Computed values

LAK on r2SCAN geometries run on amorphous In-Zn oxide (In:Zn = 1:3), H atom (neighbours Zn at 1.61 Å (which has 3 O), Zn at 1.66 Å (2 O); nearest O at 2.56 and 2.63 Å) at an O vacancy holding one H (charge 0; as H on metal; the missing O was bonded to 1 In and 3 Zn; nearest metals Zn at 1.6 Å, In at 2.1 Å, Zn at 2.1 Å, Zn at 2.1 Å and Zn at 3.1 Å) (remark: not checked against measurements; a learned potential made the glass; it may ionize in a larger cell; this form is never the stable one in HSE06) finished: isotropic ¹H HFCC = 155 MHz, principal value of A(¹H) with the smallest magnitude = 152 MHz, principal ¹H hyperfine coupling constant of intermediate magnitude = 154 MHz, ¹H hyperfine interaction along the principal axis of strongest coupling = 158 MHz
harmonic transition-state theory on RPBE//rev-vdW-DF2 run on reaction Ru(acac)2(CO)2* → Ru(acac)2(CO)* + CO* on Ru(10-11), acac: acetylacetonate finished: log10 k_fwd (s⁻¹) at 200 °C = 12.2, log10 k_fwd (s⁻¹) at 300 °C = 12.4, log10 k_fwd (s⁻¹) at 400 °C = 12.6, log10 of the reverse reaction rate per site in s⁻¹ at unit coverages and 300 °C = 3.5, log10 of the probability of reaction per surface impingement from the gas at 300 °C = -6.6
PBEsol run on Sb at the Σ11 symmetric tilt grain boundary of bcc Mo with boundary plane (332) and tilt axis [1-10], solute concentration at the boundary of 1 atom/0.93 nm² (remark: the same calculation in r2SCAN missed its lab check) finished: ΔE_seg for the most stable segregation site, bulk Mo substitutional reference (negative = attractive) = -0.83 eV
ωB97M-V//ωB97X-D3(BJ) run on gas-phase ligand exchange Hf(N(CH3)2)3Cp + BH3 → HfH(N(CH3)2)2Cp + BH2N(CH3)2 (remark: not checked against measurements) finished: TS enthalpy at 298 K relative to separated reactants (singlet pathway, step 2 of 2) = -121.8 kJ mol⁻¹